r²SCAN run on Si dangling bond (backed by two N and one O) with P in place of the Si near the interface of SiO2 on Si3N4, at a depth of 0.7 Å in amorphous Si3N4 from interface 2 (remark: one site in one model; the same calculation in HSE06 missed its lab check) finished: ε(0/-1) − E_VBM, a-Si3N4 = 1.89 eV